Calculations on a Ga atom (bonded to 3 Cl, and to O of the surface) of intact adsorbed GaCl3 on α-cristobalite SiO2(101) with 4.9 single silanols per nm² (coverage 0.61 per nm²) with r²SCAN+rVV10 yield a distance from Ga to its nearest bonded Cl neighbour of 2.12 Å, a maximum Ga–Cl bond length of 2.16 Å, a Ga–O bond length to the surface of 2.00 Å and a height relative to the topmost heavy atom of the surface before adsorption of 1.8 Å.